Computed values

At the OFR2 level, 2H-barium nickelate (-2% strain applied along the [0001] axis) shows a computed smallest direct gap of 1.365 eV.
At the PET-OMat-S (machine-learned potential) level, CdAg2VS4 (space group I-4) shows a formation energy of -0.47 eV per atom.
According to PET-MAD-S 1.6 (machine-learned potential), Ca4S3Se (space group P4/mmm) has a volume of 24.0 Å³ per atom.
At the MACE-MPA-0 (machine-learned potential) level, TaNb3 (space group Cmcm) shows a volume of 18.3 Å³ per atom.
According to HSE06, YAu4Sn (space group P6/mmm) has a lowest optical phonon at the zone centre (negative if imaginary) of 23.77 cm⁻¹.
At the HSE06 level, Hf2ZrCN2 (space group P3m1) (+1.5% uniaxial strain along [11-20]) shows a volume of 12.1 Å³ per atom.
At the LDA level, CoCuAl (space group I4mm) (-1.2% uniaxial strain along [110]) shows a computed band gap of 0.00 eV.
At the PET-OMat-S (machine-learned potential) level, SrPb5Te6 (space group C2/m) shows a formation energy of -0.63 eV per atom.
According to HSE06, Ba4SeS2Te (space group Pmmm) has a volume of 36.7 Å³ per atom.
According to rigid-ion Morse (force field), Sr3Ca3GeO8 (space group C2/m) (biaxially strained by +1.5% in the (001) plane) has an energy relative to the unstrained cell of 4.374 meV/atom and a mean in-plane stress, positive in tension of 2.911 GPa.
According to rMGGAC, In5P4As (space group Imm2) (remark: doubtful: the run may have ended in a false, metastable or unconverged electronic or spin state) has a computed smallest direct gap of 1.628 eV.
According to PET-MAD-S 1.6 (machine-learned potential), GaAlB2P4 (space group Amm2) (biaxially strained by -1% in the (001) plane) has a volume of 15.5 Å³ per atom.
At the PBEsol level, Ni2PdS4 (space group Cmmm) (at 3 gigapascals) shows a computed band gap of 0.00 eV.
At the r2SCAN level, NaCuAl2O4 (space group R-3m) (superlattice with 2/2 periodicity) shows an onset of strong absorption (10 per μm) of 3.354 eV, a reflectance at 589 nm of 10.90 %, a refractive index at 589 nm of 1.985, an extinction coefficient at 589 nm of 0.032, a refractive index at 193 nm of 1.863 and an extinction coefficient at 193 nm of 0.372.
At the OFR2 level, HfTi3Ga4Sb4 (space group I4mm) shows a density of states within about 0.4 eV of the Fermi level of 0.770 states/eV per atom.
According to PET-OMat-S (machine-learned potential), RbMgAsCl6 (space group P312) has a volume of 30.9 Å³ per atom.
According to PET-OMat-S (machine-learned potential), Ti4Bi2Sb5As (space group Amm2) (under biaxial strain of +2.4% in the (010) plane, other dimensions fixed) has a lowest optical phonon at the zone centre (negative if imaginary) of 56.37 cm⁻¹.
At the PBEsol level, BaSrMgMoO6 (space group F-43m) shows a volume of 12.6 Å³ per atom.
At the PBE0 level, SrBi2O6 (space group P-31m) shows a computed smallest direct gap of 3.616 eV.
At the r2SCAN level, Rb2K2Sr3CaP4 (space group Fmm2) shows an electron effective mass of 0.29 electron masses.
At the MS1 level, Hf6NiPt (space group Pm-3) shows a density of states within about 0.2 eV of the Fermi level of 1.103 states/eV per atom.
At the HSE06 level, PbGe8Si3 (space group P3m1) (remark: without LO-TO splitting) shows a highest zone-center phonon of 398 cm⁻¹.
According to GFN1-xTB (tight binding), Pd8Zn (space group I4/mmm) has a lowest optical phonon at the zone centre (negative if imaginary) of 50.23 cm⁻¹.
According to r2SCAN, YCuGa5 (space group P4/mmm) has a lowest optical phonon at the zone centre (negative if imaginary) of 61.68 cm⁻¹.